(2 1 0) cubic Mo6IrSi surface (Pm-3, No. 200)
functional: DFT-PBEsol
E_vac − E_F: 4.5 eV